Computed values

With r2SCAN, we obtain for a neutral He interstitial in Mg2TiSiN4 (space group Pmn21) (32-atom cell) a largest shift of a host atom of 0.039 Å.
With PET-OMat-S (machine-learned potential), we obtain for ordered Al<sub>0.375</sub>In<sub>0.625</sub>P<sub>0.25</sub>Sb<sub>0.75</sub> (space group Pm) a volume of 31 Å³/atom.
With PBEsol, we obtain for Ba<sub>3</sub>Ti<sub>2</sub>MnO<sub>9</sub> (barium titanium manganese oxide) (space group P-3m1) a formation energy of -3.0 eV/atom.
Calculations on the Ca-La-Co compound CaLaCo<sub>4</sub> (space group F-43m) with PBEsol+DMFT yield a largest lasting moment of a d shell in the paramagnet of 0.649 μB and a largest instantaneous moment of a d shell of 1.543 μB.
Calculations on the (100) surface of CaPt2GaSn (space group P4/nmm) (8.5 Å film) with HSE06 yield a density of states within about 0.2 eV of the Fermi level of 0.444 states/eV per atom.
Calculations on Hf<sub>2</sub>GaC (hafnium gallium carbide) (space group P6<sub>3</sub>/mmc) with PET-OMat-S (machine-learned potential) yield a shear modulus (Hill average) of 86.78 GPa, a Young's modulus (Hill average) of 213.9 GPa, an elastic constant C11 of 261.8 GPa, an elastic constant C12 of 71.36 GPa, an elastic constant C13 of 84.38 GPa and an elastic constant C33 of 200.4 GPa.
Calculations on a (100)-oriented surface of HfCo<sub>4</sub>As<sub>2</sub> (hafnium cobalt arsenide) (space group P4<sub>2</sub>/mnm) (7.0 Å film) with PBEsol yield a magnetic moment of 0.7 μB/atom.
With rVV10, we obtain for an ultrathin sheet of silver chromium thiophosphate (space group P2/c) (1 layer) (remark: not the ground state) an electron effective mass of 1.58 m_e.